Formula  Theory  Remark  E<sub>ads</sub>(step foot) relative to the gas-phase atom (negative = exothermic) [eV]
a single Hf adatom at a B step (with a triangular microfacet) of Ag(111)  RPBE  the same calculation in r2SCAN+rVV10 missed its lab check on metal adatoms; the adatom is metastable, as it's lower once it enters or rearranges the surface  -3.525
single Ti adatom at a close-packed step of Ta(110)  r2SCAN+rVV10  this method missed its lab check on metal adatoms; functionals disagree on its spin; the slab's magnetism may be an artefact  -5.341
Nb monomer at an A step (square microfacet) on Pt(111)  PBEsol  the same calculation in r2SCAN+rVV10 missed its lab check on metal adatoms; the adatom is metastable, as it's lower once it enters or rearranges the surface  -9.144
Ni monomer at an A step (square microfacet) on Os(0001)  r2SCAN+rVV10  this method missed its lab check on metal adatoms  -5.396
a single Ti adatom at a close-packed step of Rh(100)  r2SCAN+rVV10  this method missed its lab check on metal adatoms; the program warned about an electronic state; the slab's magnetism may be an artefact  -7.188
a single Pt adatom at an A step (with a square microfacet) of Ni(111)  RPBE  the same calculation in r2SCAN+rVV10 missed its lab check on metal adatoms  -5.027
Cr monomer at an A step (square microfacet) on Pd(111)  RPBE  the same calculation in r2SCAN+rVV10 missed its lab check on metal adatoms; the slab's magnetism may be an artefact  -3.398
Hf monomer at an A step (square microfacet) on Re(0001)  RPBE  the same calculation in r2SCAN+rVV10 missed its lab check on metal adatoms  -6.861
single In adatom at a close-packed step of Mo(110)  RPBE  the same calculation in r2SCAN+rVV10 missed its lab check on metal adatoms  -3.130